DFT results

r²SCAN+rVV10 run on La4CTe2S (space group P2/m) finished: computed bandgap = 0.00 eV
hybrid DFT (HSE06) run on InSnS2 (space group P-1) finished: computed bandgap = 0.86 eV
r²SCAN+U run on AlNpF6 (space group Fm-3m) finished: nearest-neighbour Al–F distance = 1.81 Å, nearest-neighbour Np–F distance = 2.32 Å
DFT (r2SCAN) run on Ca2Ni6P5 (space group I4/mmm) finished: volume-normalized absorption cross section of a small nanosphere in water (400–700 nm) = 20 μm²/μm³, volume-normalized absorption cross section of a small nanosphere in water (700–1350 nm) = 9.4 μm²/μm³
r²SCAN+rVV10 run on Sn5Sb4Se (space group I4/mmm) finished: Se-site V_zz = 0.59 ×10²¹ V/m², asymmetry parameter η of the Se EFG tensor = 0.00
r²SCAN+rVV10 run on PdSiSeS2 (space group C2/m) finished: nearest-neighbour Si–S distance = 2.12 Å, nearest-neighbour Si–Se distance = 2.29 Å, nearest-neighbour Pd–S distance = 2.34 Å
DFT (r2SCAN) run on Sc2HfRu2 (space group Cmmm) finished: orbital-resolved DOS at E_F for Sc 3d (eV⁻¹ per Sc atom) = 0.50, orbital-resolved DOS at E_F for Hf 5d (eV⁻¹ per Hf atom) = 0.15, orbital-resolved DOS at E_F for Ru 4d (eV⁻¹ per Ru atom) = 0.17
DFT (r2SCAN) run on Ba2Pd4InGe3 (space group P-4m2) finished: real part of the dielectric function at 633 nm = -9.9, imaginary permittivity ε″ at 633 nm = 14
DFT (r2SCAN) run on LaTaIr (space group P4/nmm) finished: n(Ir 5d) per atom summed over filled states = 7.8, iridium 5d band centre (filled states only, Fermi level at zero) = -3.47 eV
DFT (r2SCAN) run on LaCoIn2 (space group Cmcm) finished: n(In 5s) per atom summed over filled states = 1.0, indium 5s band centre (filled states only, Fermi level at zero) = -6.25 eV, n(In 5p) per atom summed over filled states = 2.1, indium 5p band centre (filled states only, Fermi level at zero) = -2.97 eV
DFT (r2SCAN) run on ScHf2Zr4 (space group R-3m) finished: n(Sc 3d) per atom summed over filled states = 1.8, scandium 3d band centre (filled states only, Fermi level at zero) = -0.97 eV, n(Hf 5d) per atom summed over filled states = 3.0, hafnium 5d band centre (filled states only, Fermi level at zero) = -1.68 eV, n(Zr 4d) per atom summed over filled states = 3.1, zirconium 4d band centre (filled states only, Fermi level at zero) = -1.48 eV
DFT (r2SCAN) run on DyErCu2O2Se2 (space group P4mm) finished: formation energy from the elements = -2.22 eV per atom